Simulation summary

LAK on r2SCAN geometries gives an H atom (neighbours Ga at 1.58 Å (which has 3 O); nearest O at 2.44 and 2.61 Å) at an O vacancy holding one H (charge 0; as H on metal; the missing O was bonded to 1 In, 2 Ga and 1 Zn; nearest metals Ga at 1.8 Å, In at 2.5 Å, Ga at 2.6 Å, Zn at 2.6 Å and Zn at 3.3 Å) in a-InGaZnO4 (low density, 5.53 g/cc) (remark: not checked against measurements; a learned potential made the glass; it may ionize in a larger cell; this form is never the stable one in HSE06) a ¹H isotropic hyperfine coupling constant of 13.5 MHz, a principal hyperfine parameter Aii of ¹H (smallest in magnitude) of 11.7 MHz, a second-strongest principal hyperfine coupling to the hydrogen-1 nucleus of 12.6 MHz and a largest-magnitude principal value of the ¹H hyperfine tensor of 16.1 MHz.
detailed balance with unit sticking on optB88-vdW//rev-vdW-DF2 predicts that MoOCl2 surface species on an MoSi2(112) slab (tetragonal, Si-terminated) (remark: the same calculation in rev-vdW-DF2 missed its lab check on binding energies; some starts fell apart, so it may be short-lived) has a log₁₀ of the desorption rate coefficient in s⁻¹ at 200 °C of -22.6, a log₁₀ of the desorption rate coefficient in s⁻¹ at 300 °C of -15.4 and a log₁₀ of the desorption rate coefficient in s⁻¹ at 400 °C of -10.4.
r2SCAN+rVV10//rev-vdW-DF2 gives SiHCl3 adsorbed at the (011) face of PtSi with Si termination (axis convention b < a < c) (remark: the same calculation in rev-vdW-DF2 missed its lab check) a chemisorption or physisorption energy (negative if bound) of -0.42 eV and a reaction energy to form it from the gases HCl, SiH4 and H2 of -2.96 eV.
HSE06 predicts that an O vacancy with added S near the interface of amorphous Al2O3 on amorphous InGaZnO4 (2.0 Å into the amorphous Al2O3 from interface 1) (remark: one site in one model; a lower structure may be missing; not checked against measurements) has a dissociation energy for release of a free S atom, defect charge q = +2 in both initial and final states of 2.53 eV, an energy required to remove the S atom to a free atom, with the Fermi level at the VBM of amorphous InGaZnO4 of 2.53 eV, an Eb(S) at EF = midgap of a-InGaZnO4 (vs. free S atom, Eb > 0 means bound) of 2.53 eV and a binding energy with respect to atomic S (positive = exothermic binding) at EF = EC of amorphous InGaZnO4 of 3.51 eV.